Computed values

We ran DFT (LDA) on rhombohedral CdZn₃SSe₃ [R3m] and found that its calculated minimum direct band gap is 1.104 eV.